{"compound": "decomposition of adsorbed SiH2N(C(CH3)(NCH3))(CH3) to adsorbed N,N'-dimethylacetamidinate and adsorbed SiH2 over Ru(10-15)", "system": "Me-amd: N,N'-dimethylacetamidinate", "method": "RPBE//rev-vdW-DF2", "remark": "not checked against measurements", "reaction energy for separately adsorbed reactants and products [eV]": -0.55}
{"compound": "reaction CH3C(CH3)O* + O* → CH3C(CH2)O* + OH* on the Mo(110) surface", "method": "rev-vdW-DF2", "remark": "not checked against measurements", "reaction energy for separately adsorbed reactants and products [eV]": 0.45}